| compound | system | theory | remark | result |
|---|---|---|---|---|
| amorphous InGaZnO4 (cooled at 270 K/ps) | O atom (bonded to 2 In and 2 Zn; to 3 In and 1 Zn without the defect; 3.96 Å from the defect) at an O vacancy holding two H (charge 0; as two H on metals; the missing O was bonded to 2 In and 1 Ga; nearest metals Ga at 1.8 Å, In at 2.3 Å, Zn at 2.8 Å, In at 2.9 Å and Zn at 3.5 Å) | HSE06 on r2SCAN geometries | such values missed their lab check; a learned potential made the glass; includes a lasting rearrangement of the glass | C_Q(¹⁷O) -3.21 MHz |
| a-SiO2 with a surface OH coverage of 4.1 per nm² | reaction OH* + FC6H4NH2 → C6H5FN* + H2O, 1.45 nm² periodic slab, gas held at 10 Pa | transition-state theory on r2SCAN+rVV10 | this method missed its lab check on sticking probabilities; one patch of a glass that a learned potential made; the slab has a lower form | Arrhenius E_a of the reaction from the adsorbed state at 250 °C 1.57 eV; lg(A/s⁻¹) for the forward reaction of the adsorbed reactant, T = 250 °C 12.7; log10 of the first-order rate constant for reaction of the adsorbed species, in s⁻¹, at 250 °C -2.5; common logarithm of the rate coefficient for the reverse process (per second) at 250 °C 3.9; log10 of the reactive uptake coefficient at 250 °C -10.7 |